Simulation summary

ordered Hf$_{0.5}$Zr$_{0.5}$O$_{2}$ [Pc], $\mathrm{Al_{Zr}}$–$\mathrm{La_{Zr}}$, polar orthorhombic phase, Hf and Zr in alternate (001) planes, charge -2, atom: O with 1 Al at 1.85 Å, 1 Hf at 2.03 Å and 1 La at 2.30 Å, 1.8 Å from the defect / r²SCAN ΔSCF (remark: such values missed their lab check) / ΔE$_{B}$(O 1s) relative to the same site in the perfect lattice: -0.55 eV / ΔE$_{B}$(O 1s) relative to the perfect-crystal O site average: -0.77 eV / O 1s initial-state CLS vs. the equivalent site in defect-free bulk: -0.75 eV / final-state contribution to the O 1s core-level shift relative to the same site in the perfect crystal: 0.20 eV
hexagonal La$_{2}$O$_{3}$ [P-3m1], $\mathrm{F_{O}}$–$\mathrm{Sr_{La}}$, charge 0, on the O site with 6 La at 2.73 Å / r²SCAN (remark: such values missed their lab check, which had only other elements) / average change in lanthanum 3d binding energy from its perfect-crystal value for 2 atoms 3.1 Å from the defect center (initial-state approximation): 0.08 eV / average change in lanthanum 3d binding energy from its perfect-crystal value for 2 atoms 3.2 Å from the defect center (initial-state approximation): 0.03 eV / initial-state La 3d core-level shift ΔE$_{B}$ with respect to the perfect crystal for the atom at 4.2 Å from the defect centre: 0.05 eV
hydroxylated monoclinic HfO$_{2}$(-111) slab carrying 2.3 bridging and 2.3 terminal OH groups per square nanometer, band of the Hf-O stretch of O bonded to two Hf and Ru (mixed with the skeletal bend at Hf bonded to six O; one mode per cell) at the reacting site after the step O-H* + Ru(EtCp)(dmpd) → O-Ru(EtCp)* + Hdmpd (dmpd = 2,4-dimethylpentadienyl), 1.3 nm² cell / r²SCAN+rVV10 (remark: the product may have lower forms; less sure, as it couples to atoms that were held) / contribution of the assigned motion to the band: 34 %
H$_{2}$ adsorbed on (110)-oriented, Al/Ir-terminated IrAl after prior adsorption of 11.7 H atoms per nm², 1.02 nm² cell / rev-vdW-DF2 (remark: this method missed its lab check on clean surfaces) / surface binding energy of the adsorbate, E$_{b}$ (negative if bound): -0.06 eV
intermediate of the AlCl₂(H₂O)-SbH₂ + HF reaction (AlSb cluster model, Al–Sb cleavage, in water), 3 further explicit waters, etchant at 1 mol/L, a path on which the metal first binds the new group; at this point: with the bond whole and a new group other than water on the metal / ωB97M-V/SMD//B3LYP-D4 / Al(central)–Sb(leaving) Wiberg index: 0.89 / central Al atomic charge (IAO): 0.95 e / net atomic charge of the leaving Sb from IAO population analysis: -0.03 e / WBI(Al–F, new bond): 0.48
ligand exchange reaction [Rh(H$_{2}$O)$_{6}$]³⁺ + C$_{2}$H$_{2}$N$_{3}$⁻ → [Rh(C$_{2}$H$_{3}$N$_{3}$)(OH)(H$_{2}$O)$_{4}$]²⁺ + H$_{2}$O in water, ligand, in any protonation state: 1,2,4-triazole / r²SCAN-D4/SMD//B3LYP-D4 with 12 explicit outer waters (remark: the same calculation in ωB97M-V/SMD missed its lab check; the method's mean absolute error on like measurements is 2.9 log units) / log K for binding at 25 °C: 17.8
monoclinic Ga$_{2}$O$_{3}$, $\mathrm{As_{Ga}}$, charge +1, spin 1/2, on the Ga site with 4 O at a mean 1.84 Å, about Cs symmetry / r²SCAN on HSE06 geometries (remark: this charge is never the stable one) / total net spin on arsenic atoms: 0.32 electrons / total net spin on gallium atoms: 0.04 electrons / total net spin on oxygen atoms: 0.64 electrons
B diffusion along the Σ19 (116)[1-10] symmetric tilt grain boundary in bcc Mo / GGA-PBEsol (remark: the same calculation in r2SCAN missed its lab check; may depend on the cell's width) / activation energy for diffusion along [33-1] (including any defect formation energy): 3.21 eV / activation energy in the easiest direction minus the bulk value: 0.15 eV / activation enthalpy of s·δ·D$_{gb}$ relative to volume diffusion, lowest-energy direction: -3.25 eV
polar Pca2₁ phase of HfO$_{2}$ with 6.25 cat.% La and compensating vacancies on 1.56% of O sites, (001) film at -1% biaxial strain, one quasi-random Hf30La2O63 cell, uniform polarization reversal through the tetragonal structure / HSE06 on r²SCAN+rVV10 geometries (remark: the tetragonal structure is distorted) / calculated band gap E$_{g}$ (at the transition state): 5.80 eV
AlAs, $\mathrm{S_{i}}$, in the lowest form on its migration path / HSE (remark: not checked against measurements) / lowest principal elastic dipole moment at charge 0 (positive sign: defect expands the lattice): 3.4 eV / median of the three elastic dipole tensor eigenvalues for the defect with charge 0 (positive when the crystal tends to expand): 7.1 eV / P$_{1}$ in the 0 charge state (elastic dipole principal values ordered P$_{1}$ ≥ P$_{2}$ ≥ P$_{3}$, positive for dilatation of the crystal): 18.2 eV
Ag [Fm-3m], Fe diffusing by the vacancy mechanism, on Ag's site, paired with a vacancy of Ag / optB86b-vdW on r²SCAN geometries (remark: not checked against measurements) / E$_{m}$ (3D): 0.78 eV / highest saddle-point energy for solute jumps, relative to the most stable solute–vacancy pair: 0.78 eV / binding energy of the solute–vacancy pair (positive values mean binding): 0.01 eV
ordered In$_{0.25}$Al$_{0.75}$P [P-43m], $\mathrm{Pt_{In}}$, an ordered alloy / r²SCAN with HSE06 band edges (remark: a charge may not be stable) / maximum stable charge state: 2 e